Calculated properties

compound & space group & case & theory & remark & nearest-neighbour B–F distance, charge state 0 [Å] & Δr(B) from the lattice site, q = 0 [Å] & nearest-neighbour B–Al distance, charge state -1 [Å] & Δr(B) from the lattice site, q = -1 [Å] & nearest-neighbour B–Al distance, charge state -2 [Å] & Δr(B) from the lattice site, q = -2 [Å] \\
\hline
α-aluminum trifluoride & R$\bar{3}$c & B-on-F substitution & DD-RSH-CAM & this charge state isn't settled & 1.69 & 0.75 & 2.00 & 0.56 & 2.01 & 0.76 \\